First-principles data

Crystal  Symmetry  Method  Remark  Result
Cs2Ag2HfSe3S  P1  OFR2  -  atomic volume 30 Å^3/atom
trigonal Te4AsP3I4  P3m1  r2SCAN+D3(BJ)  -  atomic volume 30 Å^3/atom
orthorhombic PbGe2S6  Fdd2  DFT-PBEsol  doubtful  static refractive index n(0) averaged over directions 2.984
tetragonal BaAgSn intermetallic  P4/nmm  DFT-HSE06  -  E_f -0.5 eV atom⁻¹